V_O near the interface of amorphous HfO2 deposited on monolayer WS2 (3.2 Å into the amorphous HfO2 from interface 1, at a site bonded to 3 Hf) was studied in r2SCAN+rVV10 (remark: one site in one model; a lower structure may be missing; the same calculation in HSE06 missed its lab check), where its Et − EV (+2/+1, ML WS2) equals 1.37 eV.